{"compound": "Ta3NbTe8", "space_group": "#166", "method": "rVV10", "volume [Å³/atom]": 28.4}
{"compound": "Cd2Zn2S3Se", "space_group": "#35", "method": "DFT-LDA", "bulk modulus B_0 [GPa]": 71}
{"compound": "Bi4O7", "space_group": "#2", "system": "(100) in-plane biaxial strain of -1.5%", "method": "r2SCAN meta-GGA", "strain energy per atom [meV per atom]": 3.951, "mean in-plane stress (negative in compression) [GPa]": -2.774}
{"compound": "Sr2OPo", "space_group": "#129", "system": "+3% [001]/[110] shear strain", "method": "DFT (PBEsol)", "calculated energy band gap [eV]": 1.68}
{"compound": "BaPdAgCd", "space_group": "R3m", "system": "on the lattice of BaPdAgIn", "method": "r²SCAN-L", "average DOS within approximately ±0.2 eV of the Fermi level [states/eV per atom]": 0.435, "average Fermi velocity [10⁵ m/s]": 6.112}
{"compound": "MgNiIn", "space_group": "#107", "method": "r2SCAN meta-GGA", "in-plane ρλ product [10⁻¹⁶ Ω m²]": 10.59}
{"compound": "ScSi2", "space_group": "#11", "method": "HISS", "calculated energy band gap [eV]": 0.00}
{"compound": "CaPdAl6", "space_group": "#123", "method": "SG4", "elastic modulus C33 [GPa]": 125.4, "elastic modulus C44 [GPa]": 43.64, "Poisson's ratio (Voigt–Reuss–Hill average)": 0.296, "isotropic aggregate V_P [km/s]": 6.271, "aggregate shear-wave velocity V_S [km/s]": 3.376, "Debye temperature (elastic) [K]": 420.0}
{"compound": "InGa3AlSb5", "space_group": "R3m", "system": "+1% biaxial strain in the (0001) plane", "method": "GAM", "strain energy per atom [meV per atom]": 1.565, "mean in-plane stress (negative in compression) [GPa]": 0.861}
{"compound": "TiCoPdGa", "space_group": "I-4m2", "system": "at 4 GPa", "method": "r2SCAN meta-GGA", "lattice constant a [Å]": 3.865, "lattice parameter c [Å]": 7.045, "calculated density [g/cm^3]": 8.930, "average distance from each atom to its closest neighbor [Å]": 2.615, "average distance from the Pd site to its 12 nearest neighbors [Å]": 2.654}
{"compound": "Ba4Zn3HgAs4", "space_group": "#1", "method": "MACE-MPA-0 (machine-learned potential)", "remark": "without LO-TO splitting", "top zone-centre optical mode [cm⁻¹]": 160}
{"compound": "HfTi2Te6", "space_group": "P-31m", "system": "-2% biaxial strain in the (0001) plane", "method": "rVV10", "average DOS within approximately ±0.2 eV of the Fermi level [states/eV per atom]": 0.505, "mean in-plane stress (negative in compression) [GPa]": -1.670}
{"compound": "TiMo2NbC4", "space_group": "Pmm2", "method": "optPBE-vdW", "volume [Å³/atom]": 10.7}
{"compound": "CsRbNa2Se2", "space_group": "#99", "method": "DFT (PBEsol)", "Debye temperature (elastic) [K]": 174.4}
{"compound": "Sr3VPO8", "space_group": "#160", "method": "TM", "volume [Å³/atom]": 13.4}
{"compound": "Al3AsSb2", "space_group": "#119", "system": "uniaxially strained by +3% along [001]", "method": "r²SCAN+rVV10", "strain energy per atom [meV per atom]": 4.984, "uniaxial tensile stress (negative in compression) [GPa]": 2.034}